## rhombohedral lead magnesium indium iodide (PbMgIn2I6) (R3)
r2SCAN+rVV10 results
nearest neighbours (Mg–I): 2.90 Å
nearest neighbours (Pb–I): 3.17 Å
nearest neighbours (In–I): 3.46 Å

## Sc10Ge3Sb3 (P-62m)
DFT (r2SCAN) results
nearest neighbours (Sc–Ge): 2.77 Å
nearest neighbours (Sc–Sb): 2.82 Å
nearest neighbours (Sc–Sc): 2.85 Å

## tetragonal MnAu14Al intermetallic (P4/mmm)
DFT (r2SCAN) results
nearest neighbours (Au–Al): 2.85 Å
nearest neighbours (Au–Au): 2.85 Å
nearest neighbours (Mn–Au): 2.86 Å

## orthorhombic K8Sb2Po (Immm)
r2SCAN+rVV10 results
nearest neighbours (K–K): 3.53 Å
nearest neighbours (K–Sb): 3.55 Å
nearest neighbours (K–Po): 3.57 Å